Within DFT (r2SCAN), In2AlN2As (P3m1) (-1% biaxial strain parallel to (0001)) is found to have a mean in-plane stress, positive in tension of -1.818 GPa.
Within PET-OMAD-S (machine-learned potential), Ag5Si3 (C2/m) (remark: without LO-TO splitting) is found to have a highest zone-center phonon of 430 cm⁻¹.
Within DFT (PBEsol), Ba2GaO4 (I4/mmm) is found to have a bulk modulus of 98 GPa.
Sc5MnPd4 (P4/mmm) (no spin) was studied in DFT (r2SCAN) (remark: doubtful), where its energy relative to the ferromagnetic start equals 786.7 meV per Mn atom.
Sc3TeS2 (P-3m1) was studied in rev-vdW-DF2, where its volume equals 22.2 Å³ per atom.
Within DD-r2SCANH, MgZnC2N4 (R-3m) is found to have a computed band gap of 5.20 eV.
Within DFT (r2SCAN), Ta4Co3Ni (Amm2) is found to have a lowest optical phonon at the zone centre (negative if imaginary) of -26.35 cm⁻¹.
C12H12Br2Cl2AuN2 (P-1) (-1.2% [100] uniaxial strain) was studied in HSE06+D3(BJ), where its volume equals 12.4 Å³ per atom.
Ag2Cu2O3 (I41/amd) (at 3 GPa) was studied in DFT (PBEsol) (remark: doubtful), where its density of states within about 0.4 eV of the Fermi level equals 0.422 states/eV per atom and its largest spin moment on one atom equals 0.136 μB.
Pt4Se (P-42_1c) was studied in hybrid DFT (HSE06), where its computed band gap equals 0.00 eV.
Within PET-OMAD-S (machine-learned potential), ordered GaAs0.75Sb0.25 (P-43m) is found to have a shear modulus (Hill average) of 35.43 GPa, a Young's modulus (Hill average) of 88.81 GPa, an elastic constant C11 of 92.02 GPa, an elastic constant C12 of 44.03 GPa, an elastic constant C44 of 46.00 GPa and a Poisson's ratio (Hill average) of 0.253.
Within DFT (PBEsol), SnSi4C5 (R3m) is found to have a volume of 11.4 Å³ per atom.
Within r2SCAN+D3(BJ), NbPt2Se6 (C2/m) is found to have a mean distance from the Nb site to its 6 nearest neighbours of 2.608 Å.
Ag8In2SnPbSb4 (Cmmm) was studied in hybrid DFT (HSE06), where its volume equals 23.5 Å³ per atom.
α-GeSe (Pnma) (+1.5% uniaxial strain along [010]) was studied in rev-vdW-DF2, where its electron effective mass equals 0.23 electron masses.
Within DFT (PBEsol), MgInAlTe4 (I-4) is found to have an electron effective mass of 0.40 electron masses.
C12H18Cd2Cl4N6Te2 (P-1) was studied in PET-OMat-S+D3(BJ) (machine-learned potential), where its formation energy equals -0.25 eV per atom.
HfWS2Se2 (P-3m1) was studied in r2SCAN+rVV10 (remark: without LO-TO splitting), where its highest zone-center phonon equals 348 cm⁻¹.
Hf4InC2Sb (P-6m2) (under 7.5 GPa) was studied in DFT (r2SCAN), where its lattice constant a equals 3.301 Å, its lattice constant c equals 14.08 Å, its density equals 12.18 g/cm³, its mean distance to the nearest neighbour equals 2.440 Å, its shortest distance from Sb to its first shell of neighbours equals 2.939 Å and its longest distance from Sb to its first shell of neighbours equals 3.301 Å.
Sn3Ge2Si7 (P3m1) was studied in DFT (LDA) (remark: doubtful: it includes the strain energy of another functional's geometry), where its formation energy equals 0.12 eV per atom.
Within r2SCAN+D3(BJ), CSe2 (Pnma) is found to have a density of 3.219 g/cm³, a mean distance to the nearest neighbour of 1.692 Å, a lattice constant b of 6.796 Å, a lattice constant c of 5.934 Å and a mean distance from the Se site to its first shell of neighbours of 1.692 Å.
Within SevenNet-l3i5 (machine-learned potential), Sr2Mg2ZnAu3Al4 (Cm) is found to have a shear modulus (Hill average) of 16.04 GPa, a Young's modulus (Hill average) of 43.80 GPa, a Poisson's ratio (Hill average) of 0.365, a longitudinal speed of sound in a polycrystal of 3.483 km/s, a transverse speed of sound in a polycrystal of 1.606 km/s and an elastic Debye temperature of 192.3 K.
Mg2Sc3MnS8 (R-3m) (at 2 GPa) was studied in hybrid DFT (HSE06), where its largest spin moment on one atom equals 4.023 μB.
Within PET-OMat-S (machine-learned potential), Cd4S2SeTe (R3m) is found to have a bulk modulus of 60 GPa.